With DFT (PBE), we obtain for inverse spinel triiron tetraoxide (-2.4% biaxial strain parallel to (001)) (remark: not the ground state) a density of 5.072 g cm⁻³, a mean nearest-neighbour distance of 1.952 Å, a minimum first-shell coordination distance d_min of Fe of 1.923 Å, a maximum distance from Fe to its first-shell neighbors of 2.147 Å and an out-of-plane strain normal to (001) of 3.053 %. In the lab, unstrained Fe3O4 (magnetite, Fd-3m) shows a density of 5.1 g/cm³ (293 K).